- wurtzite GaN, Fe_Ga–Beᵢ center, charge +1, spin 2, about Cs symmetry, nucleus: Fe with 4 N at 1.93 to 2.19 Å and 1 Be at 2.24 Å, part of the defect and with the most spin: HSE06 (remark: transition-metal guests' couplings missed their lab check; the orbital term is left out, and may be large) principal ⁵⁷Fe hyperfine value (smallest in size) 4.65 MHz, principal ⁵⁷Fe hyperfine value (middle in size) -11.0 MHz, principal ⁵⁷Fe hyperfine value (largest in size) -13.5 MHz, core-polarization part of the isotropic ⁵⁷Fe hyperfine coupling -28.9 MHz